Computed values

Crystal  Symmetry  System  Functional  Remark  Result
a-InGaZnO4 model prepared by cooling at 3 K/ps  -  Zn atom (bonded to 4 O; 3.22 Å from the defect) at an O vacancy (charge 0; the missing O was bonded to 2 In and 1 Ga; nearest metals Ga at 1.5 Å, In at 1.8 Å, In at 2.4 Å, Zn at 3.2 Å and Zn at 3.2 Å)  DFT (r2SCAN)  not checked against measurements; a learned potential made the glass; with the core hole its sign may differ  initial-state Zn 1s binding-energy shift (relative to its element's mean in the defect-free film) 0.27 eV; initial-state Zn 1s binding-energy shift (relative to the same atom without the defect) 0.02 eV
alpha-quartz SiO2  P3221  As on Si's site next to interstitial O, in its lowest form at each charge  DD-r2SCAN  not checked against measurements  relaxation volume (charge 0) 14.4 Å³
amorphous phase of In-Ga-Zn-O with 2:1:3 cation stoichiometry  -  Zn atom (bonded to 4 O; to 5 O without the defect; 2.48 Å from the defect) at an O vacancy (charge +2; the missing O was bonded to 2 In and 2 Zn; nearest metals Zn at 2.5 Å, Zn at 2.5 Å, In at 2.5 Å, In at 3.0 Å and Zn at 3.1 Å)  DFT (r2SCAN)  not checked against measurements; a learned potential made the glass; without the cell's charged background, about 0.2 eV higher per unit of positive charge; with the core hole its sign may differ  initial-state Zn 1s binding-energy shift (relative to its element's mean in the defect-free film) 0.30 eV; initial-state Zn 1s binding-energy shift (relative to the same atom without the defect) 0.36 eV
Ni/Si-terminated NiSi(111) with one Si atom 4.9 Å below the surface replaced by Pd  -  c > a > b cell setting  BEEF-vdW on rescaled rev-vdW-DF2 geometries  the same calculation in rev-vdW-DF2 missed its lab check on pure metals  substitution energy (Pd taken from solid Pd, Si returned to solid Si) 1.19 eV
clean TiN(100) surface  -  surface Ti atom (bonded to 5 N, and to F of the adsorbate; 0.1 Å above the adsorbate-free surface's top heavy atom) beside adsorbed atomic F, areal coverage of 0.86 per square nanometer  r2SCAN ΔSCF on r2SCAN+rVV10 geometries  its lab check passed, but had no case like this; its calibration, in a metal, may not carry over  core-level Ti 2p3/2 binding energy (from the Fermi level, calibrated to one measured line) 455.62 eV
C  Fd-3m  Ba on C's site, in the growth that favours it most, with chemical potentials relative to the elements of -1 eV for Ba and 0.12 eV for C  r2SCAN with HSE06 band edges  not converged with the cell's size; an unsure finite-size correction; not checked against measurements  formation energy with Fermi level at valence band top (charge +3) 22.70 eV; formation energy with Fermi level at valence band top (charge +2) 22.11 eV
Ge_2O≡Ge dangling bond near the Ge(001)/GeO2 interface  -  0.9 Å into the Ge from interface 1, total charge 0, reaction: Ge-H + H2O → Ge-OH + H2  RPBE + transition-state theory with a kT/h prefactor  one path at one site in one model; an end point may not be fully relaxed; more than one step, with one saddle converged; the products have a lower arrangement; not checked against measurements  log10 of the zero-point-corrected reverse rate per second (at 125 °C) 8.2; log10 of the zero-point-corrected reverse rate per second (at 400 °C) 10.4
hexagonal WS2 (2H, P63/mmc) with 12.5% V occupancy of the W site (2.3×10²¹ V atoms/cm³)  -  layered crystal in bulk form, neutral dopant superlattice, r2SCAN+rVV10 cell parameters of the undoped host, SOC excluded  HSE06 on r2SCAN+rVV10 geometries  not checked against measurements  magnetic moment per dopant 0.91 μB; magnetic moment on V 0.79 μB; magnetic moment on V's neighbors -0.10 μB
WSi2  -  [1-10]-oriented step edge on the (110) face, C11b structure, unreconstructed, one layer high, from the vicinal (1 1 -1) surface with terraces 7.8 Å wide, second lowest-energy edge termination in PBEsol at midway chemical potentials, whose least coordinated atom is Si with 5 neighbours, stoichiometric  r2SCAN+rVV10 on rescaled PBEsol geometries  such dipoles came out smaller than the few measured ones  step dipole moment per period (positive if it lowers the work function) -0.299 D
bare Mo(110) vs. a-Ta2O5 (4.7 OH/nm²)  -  initial uptake of MoF6 with no inhibitor, precursor partial pressure 10 Pa  transition-state theory on rev-vdW-DF2//r2SCAN+rVV10 (no better than guessing on published processes)  this method missed its lab check on sticking probabilities; first steps on ideal surfaces, not a film's selectivity; one patch of a glass that a learned potential made; the slab has a lower form; this approach missed its lab check on selectivity; uptake on Mo(110) may be too high  log10 of the uptake rate on Mo(110) over that on Ta2O5 (250 °C) 0.1; log10 of the uptake rate on Mo(110) over that on Ta2O5 (400 °C) 0.9; log10 of the uptake rate on Mo(110) over that on Ta2O5 (550 °C) 1.6
amorphous Al2O3 with a surface OH density of 7.2 nm⁻²  -  surface O atom (bonded to H and 2 Al; donating an H bond to O; 2.5 Å below the adsorbate-free surface's top heavy atom) beside intact adsorbed TiI4, areal coverage of 0.90 per square nanometer  r2SCAN+rVV10  one small patch, and a learned potential made the glass; the surface is metastable, as it has a lower form; partly dissociated, with a bond stretched by over 18%; a bond of the surface opens  bond length O-H 1.01 Å; shortest bond length O-Al 1.78 Å; longest bond length O-Al 1.79 Å; hydrogen-bond length from H to its acceptor (donated to O) 1.65 Å
CH3CCH* → CH2CCH* + H* on Rh(211)  -  -  harmonic transition-state theory on optB88-vdW//rev-vdW-DF2  the same calculation in rev-vdW-DF2 missed its lab check on barriers  log10 of the forward rate constant in s⁻¹ (200 °C) 6.8; log10 of the forward rate constant in s⁻¹ (300 °C) 7.8; log10 of the forward rate constant in s⁻¹ (400 °C) 8.5; log10 of the backward rate constant in s⁻¹ (300 °C, per site at unit coverages) 7.2; log10 of the reaction probability per collision from the gas (300 °C) 0.0
clean m-HfO2(001)  -  etch step HF(g) → F (on 2 Hf) + H (on 1 O) (HF splitting its H-F bond, starting over Hf and O), 1.06 nm^2 surface supercell  HSE06-D3(BJ)//r2SCAN+rVV10  not checked against measurements; the surface is metastable, as it has a lower form  reaction energy (from the separated reactants to the product) -1.70 eV
amorphous phase of In-Ga-Zn-O with 2:3:1 cation stoichiometry  -  O atom (bonded to 2 In and 1 Ga; to 2 In, 1 Ga and 1 Zn without the defect; 3.23 Å from the defect) at an O vacancy holding one H (charge -1; as H on metal; the missing O was bonded to 2 In, 1 Ga and 1 Zn; nearest metals In at 1.5 Å, In at 1.8 Å, In at 2.6 Å, In at 2.8 Å and Ga at 3.4 Å)  LAK on r2SCAN geometries  such values missed their lab check; a learned potential made the glass; metals trap two of the electrons, and in HSE06 such forms are almost never as stable as charge +1  quadrupole coupling C_Q of ¹⁷O 3.94 MHz
reactant adduct in the vapor-phase protolysis step WOCl4 + N2H4 → WO(NH2NH)Cl3 + HCl  -  total electron spin 0  ωB97X-D3(BJ)  -  W-Cl distance (bond that the reaction breaks) 2.31 Å; W-Cl Mayer bond order (bond that the reaction breaks) 1.05; H-N distance (bond that the reaction breaks) 1.02 Å; H-N Mayer bond order (bond that the reaction breaks) 0.98; W-N distance (bond that the reaction forms) 2.41 Å; W-N Mayer bond order (bond that the reaction forms) 0.41
the gas-phase reaction ZrF4(NH3) → ZrF4 + NH3  -  -  PBE0-D3(BJ)  not checked against measurements  bond dissociation enthalpy at 298 K 89.8 kJ/mol; reaction entropy at 298 K and 1 bar 126 J/(mol K)
Pca2₁ ZrO2 with 6.25% Ge on the cation sites  -  (001) film, -1% biaxial strain, one Zr30Ge2O64 SQS, lowest-barrier unconstrained switching path found, 32 f.u.  r2SCAN+rVV10  -  volume per cation site (at the transition state) 33.44 Å³; calculated band gap (at the transition state) 4.4 eV
Laves phase Bi2Cs  -  r2SCAN-relaxed structure  LAK + Boltzmann transport with a constant mean free path  not checked against measurements; without dispersion, so weakly bound layers or chains may lie too far apart  transverse orbital magnetoresistance Δρ/ρ (averaged over three axes, with field times mean free path at 100 T nm) 3.7 %; transverse orbital magnetoresistance Δρ/ρ (averaged over three axes, with field times mean free path at 1000 T nm) 77 %; longitudinal orbital magnetoresistance Δρ/ρ (averaged over three axes, with field times mean free path at 100 T nm) 2.6 %; longitudinal orbital magnetoresistance Δρ/ρ (averaged over three axes, with field times mean free path at 1000 T nm) 48 %
Ba5Ga5Sn  P-6m2  r2SCAN structure  LAK + Boltzmann transport with a constant mean free path  not checked against measurements  transverse orbital magnetoresistance Δρ/ρ (averaged over three axes, with field times mean free path at 100 T nm) 1.5 %; transverse orbital magnetoresistance Δρ/ρ (averaged over three axes, with field times mean free path at 1000 T nm) 41 %; longitudinal orbital magnetoresistance Δρ/ρ (averaged over three axes, with field times mean free path at 100 T nm) 0.57 %; longitudinal orbital magnetoresistance Δρ/ρ (averaged over three axes, with field times mean free path at 1000 T nm) 9.3 %
clean Mo(110) surface  -  reaction MoO2Cl2 → MoOCl2* + O* at a full inhibitor layer of butanoic acid (bound by nPrCOOH → C4H7O* + O* + ½ H2; 3.9 per nm²), supercell area 1.54 nm², p_gas = 10 Pa  transition-state theory on optB88-vdW//r2SCAN+rVV10  not checked against measurements; a lower path may exist; from a constrained structure, not a true saddle; the inhibitors move aside, over an unknown barrier; the rate leaves out the wait in a deeper state, so may be far too fast; the top may be a constrained point on the way into the layer; with estimated vibrations  Arrhenius activation energy of the reaction from the adsorbed state (400 °C) 0.86 eV; log10 of the rate constant of the reaction from the adsorbed state in s⁻¹ (400 °C) 7.5; log10 of the reverse rate constant in s⁻¹ (400 °C) -0.2; log10 of the reaction probability per collision (400 °C) -3.0
the reaction CH3N(CH2)CH3* → CH3N(CH)CH3* + H* on Ru(0001)  -  -  harmonic transition-state theory on r2SCAN+rVV10//rev-vdW-DF2  the same calculation in rev-vdW-DF2 missed its lab check on barriers  log10 of the forward rate constant in s⁻¹ (200 °C) 10.2; log10 of the forward rate constant in s⁻¹ (300 °C) 10.7; log10 of the forward rate constant in s⁻¹ (400 °C) 11.1; log10 of the backward rate constant in s⁻¹ (300 °C, per site at unit coverages) 7.5
post-reactive complex for IrF6 + Al(C2H5)3 → Ir(C2H5)F5 + Al(C2H5)2F (ligand exchange, gas phase)  -  2S + 1 = 4  PBE0-D3(BJ)//ωB97X-D3(BJ)  not checked against measurements; strong spin-orbit coupling is left out  enthalpy at 298 K relative to the separated reactants -538.7 kJ/mol
H-terminated Si(100)-(2×1), one H per dimer atom  -  etch step (*Si)SiCl3 + Cl2(g) → *SiCl + SiCl4(g) (Cl2 breaking the last Si-Si back bond; once the site has reacted with 2 HCl), 1.18 nm^2 surface supercell  RPBE//r2SCAN+rVV10  not checked against measurements  adsorption energy before reaction (negative if bound) 0.17 eV; reaction energy (from the separated reactants to the separated products, at the best site found) -3.76 eV
regular Zn–O bond near the interface between amorphous InGaZn4O7 and amorphous HfO2 on top of it  -  0.2 Å into the amorphous HfO2 from interface 1, total charge 0, reaction: Zn-O + H2 → Zn-H + H-O  HISS + transition-state theory with a kT/h prefactor  one path at one site in one model; an end point may not be fully relaxed; not checked against measurements  log10 of the zero-point-corrected reverse rate per second (at 125 °C) 0.8; log10 of the zero-point-corrected reverse rate per second (at 400 °C) 6.0
a-Si3N4 surface bearing 4.3 NH2 groups and 4.3 NH groups per nm²  -  reaction C2F3O2* + H2 → CF3COOH + H* at a full inhibitor layer of CF3COOH (bound by CF3COOH + NH2* → C2O2F3* + NH3; 3.4 per nm²), supercell area 1.16 nm², p_gas = 10 Pa  transition-state theory on rev-vdW-DF2//r2SCAN+rVV10  r2SCAN+rVV10 missed its lab check on layers' densities and losses; its edge-sharing tetrahedra may be unusually reactive; one patch of a glass that a learned potential made; the slab has a lower form  Arrhenius activation energy of the reaction from the adsorbed state (250 °C) 1.91 eV; log10 of the rate constant of the reaction from the adsorbed state in s⁻¹ (250 °C) -8.4; log10 of the reverse rate constant in s⁻¹ (250 °C) -2.5; Arrhenius activation energy of desorption of the gaseous product (250 °C) 0.71 eV; log10 of the rate constant of desorption of the gaseous product in s⁻¹ (250 °C) 10.2; log10 of the reaction probability per collision (250 °C) -20.8
amorphous TiO2 with 4.1 OH per nm²  -  reaction [C2H5O]* + Ru(tmm)(CO)3 → [C2H5O]Ru(tmm)(CO)2* + CO (Ru(tmm)(CO)3 = tricarbonyl(trimethylenemethane)ruthenium) at a full inhibitor layer of ethanol (bound by EtOH + OH* → C2H5O* + H2O; 4.1 per nm²), 1.46 nm² cell  r2SCAN+rVV10  not checked against measurements; an unconfirmed saddle; one patch of a glass that a learned potential made  transition-state energy (relative to the separated reactants) 1.03 eV; activation barrier (from the adsorbed state) 1.73 eV
c-In2O3  -  point defect V_In, charge 0, spin 1/2, on the In site with 6 O at a mean 2.19 Å, about C2 symmetry, nucleus: O with 4 In at 2.16 to 2.23 Å, 2.78 Å from the atom with the most spin, mean of 2 alike  hybrid DFT (HSE06)  -  isotropic ¹⁷O hyperfine coupling a -4.71 MHz; axial ¹⁷O hyperfine coupling b (A∥ = a + 2b) -3.20 MHz; quadrupole coupling eQVzz/h of ¹⁷O -1.14 MHz; field-gradient asymmetry η 0.53; net spin on the atom (in its Voronoi cell) 0.017 electrons; net s spin on the atom (in its PAW sphere) 0.001 electrons
bare rutile GeO2(110)  -  recoil ejection of O from the surface, kick along the outward normal to the O atom, which has 2 O-Ge bonds to the surface and is outermost, 1.07 nm² cell at 0 K  r2SCAN molecular dynamics  not checked against measurements  threshold recoil energy 7.09 eV; ratio of the threshold recoil energy to the frozen-atom removal energy 1.09
aqueous [Si(C6H6O7)(OH)3]⁻  -  trigonal bipyramidal, singlet, ligand bound by 1 alcohol O and 1 carboxyl O, protonated at carboxyl O ×2; ligand, in any protonation state: citrate  ωB97M-V/SMD//B3LYP-D4 with no outer waters  -  Wiberg bond order from Si to the ligand's alcohol O 0.60; Wiberg bond order from Si to the ligand's carboxyl O 0.41; lowest Wiberg bond order from Si to hydroxide 0.62; highest Wiberg bond order from Si to hydroxide 0.70
gaseous MoS⁻  -  sextet, anion of: molybdenum monosulfide  ωB97X-D3(BJ)  -  zero-point energy 0.029 eV; harmonic wavenumber 463 cm-1
amorphous phase of In-Ga-Zn-O with 1:3:2 cation stoichiometry  -  O atom (bonded to 2 Ga and 1 Zn; 3.45 Å from the defect) at an O vacancy (charge +2; the missing O was bonded to 3 Ga; nearest metals Ga at 2.3 Å, Ga at 2.6 Å, Ga at 2.8 Å, Ga at 2.8 Å and Zn at 2.9 Å)  DFT (r2SCAN)  not checked against measurements; a learned potential made the glass; without the cell's charged background, about 0.2 eV higher per unit of positive charge; with the core hole its sign may differ  initial-state O 1s binding-energy shift (relative to its element's mean in the defect-free film) 0.01 eV; initial-state O 1s binding-energy shift (relative to the same atom without the defect) -0.01 eV
an isolated pair of neutral K and Ti atoms  -  lowest electronic state found, relative to the separate atoms  scalar-relativistic r2SCAN  not checked against measurements; r2SCAN's free Ti atom has a configuration that isn't the lowest in CCSD(T)  interaction energy (2.4 Å apart) 0.212 eV; interaction energy (2.6 Å apart) -0.151 eV; interaction energy (2.8 Å apart) -0.379 eV